Calculated properties

Formula; Symmetry; Method; Result
monoclinic AuMg11Sr; C2/m, #12; r²SCAN; "ωp 4.73 eV; square root of the mean-square Fermi velocity 6.56 ×10⁵ m/s; bulk resistivity × electron mean free path 15.6 ×10⁻¹⁶ Ω m²; min. plasma freq. 4.57 eV; Drude plasma energy (maximum over directions) 5.02 eV; ρλ along the most favorable axis 14.9 ×10⁻¹⁶ Ω m²"
SrCuInS3; Cmcm; r²SCAN; "electron effective mass mn* (density of states) 0.27 m_0; conduction band effective density of states Nc at 300 K 3.6e+18 cm⁻³; gap to the next-higher conduction band 1.26 eV; effective mass of holes 2.2 m_0; valence-band density-of-states effective mass 4.3 m_0; Nv at 300 K 2.2e+20 cm⁻³"
tetragonal InIr4Ti3; P4/mmm, #123; r²SCAN; "mean Bader basin volume V_Bader of Ti 8.9 Å3; mean Bader basin volume V_Bader of Ir 20.4 Å3; mean Bader basin volume V_Bader of In 14.1 Å3"
Li4TiTcO6; C2; r²SCAN; magnetic moment per atom 0.00 μB/atom
triclinic Ag3Ga3Zn2; P-1, #2; r²SCAN; "elastic modulus c44 20.1 GPa; elastic modulus c55 27.4 GPa; elastic modulus c66 14.9 GPa; elastic modulus c14 -0.2 GPa; elastic modulus c15 10.3 GPa; elastic modulus c16 18.1 GPa"
tetragonal FeTi2Zr; P4/mmm, #123; r²SCAN; "volume-specific absorption cross-section σ_abs/V of a small sphere in H₂O (400–700 nm) 13 μm²/μm³; volume-specific absorption cross-section σ_abs/V of a small sphere in H₂O (700–1350 nm) 4.4 μm²/μm³"
NiMnTe6; R-3; r²SCAN; "zz component of the Ni electric-field-gradient tensor in its principal axis system -0.57 ×10²¹ V/m²; EFG asymmetry (Ni) 0.00; magnitude of the Ni quadrupole coupling constant 2.24 MHz; maximum nickel nuclear quadrupole resonance (NQR) frequency 1.12 MHz; zz component of the Mn electric-field-gradient tensor in its principal axis system 1.69 ×10²¹ V/m²; EFG asymmetry (Mn) 0.00"
SrZnBe2F8; C2/m; HSE06; "calculated smallest direct gap 8.71 eV; calculated band-gap energy (incl. SOC) 8.50 eV"
triclinic Na4O5Te; P-1, #2; r²SCAN; "G-modulus 45.3 GPa; modulus of elasticity 110 GPa; Poisson ratio 0.22; calculated density 4.10 g/cm^3; bulk modulus 65.1 GPa; AU 0.44"
tetragonal GeNbRu2; I4/mmm, #139; r²SCAN; "unscreened free-carrier plasma energy ħω_p 4.31 eV; unscreened plasma energy (minimum over polarisation directions) 2.53 eV; lowest volume plasmon energy Ep 14.30 eV; solar energy absorption of an opaque layer 45 %; luminous transmittance of a 10 nm thick film 12 %; spectral width of the indefinite-permittivity range 0.43 eV"
tetragonal Hf2InMg; P4/mmm, #123; r²SCAN; density of states at the Fermi level 0.83 per eV per atom
hexagonal BiHfPZr; P-6m2, #187; r²SCAN; "unscreened free-carrier plasma energy ħω_p 2.42 eV; unscreened plasma energy (minimum over polarisation directions) 2.23 eV; lowest volume plasmon energy Ep 18.36 eV; solar energy absorption of an opaque layer 48 %; luminous transmittance of a 10 nm thick film 27 %; spectral width of the indefinite-permittivity range 0.00 eV"
Pr2Ge2O7; P1; r²SCAN; VB1–VB2 splitting 0.02 eV
Y2SeS; R-3m; r²SCAN; "electron occupation of the 4d subshell per yttrium atom 2.2; electron occupation of the 4p subshell per selenium atom 4.7; normalized first moment of the occupied Se 4p projected density of states about EF -4.91 eV; electron occupation of the 3p subshell per sulfur atom 4.6; normalized first moment of the occupied S 3p projected density of states about EF -5.79 eV"
rhombohedral CaF6HgNa2; R3, #146; r²SCAN + SOC; "hole-band spin splitting 47 meV; conduction-band spin splitting 0.00 meV"
Sr3PtCu; P21/m; r²SCAN; ΔHf -0.40 eV atom⁻¹